| compound | functional | remark | distance to the closest O atom at the transition state for the easiest surface hop [angstrom] | perpendicular height at the transition state for the most favourable hop, referenced to the clean surface's highest atom [angstrom] | q_Bader at the saddle point of the easiest hop [e] | abs(ms) of the adatom from Hirshfeld partitioning, saddle point of the lowest-barrier hop [Bohr magnetons] |
|---|---|---|---|---|---|---|
| one W adatom on adsorbate-free wurtzite ZnO(10-10) | r2SCAN+rVV10 | a lower site may have been missed | 1.88 | 1.36 | 0.78 | 3.28 |